Computed values

Within DFT-r2SCAN, GaMg2Zn16 (space group #160) is found to have a ⟨V_Bader⟩(Mg) of 7.2 Å^3, a ⟨V_Bader⟩(Zn) of 16.2 Å^3 and a ⟨V_Bader⟩(Ga) of 18.8 Å^3.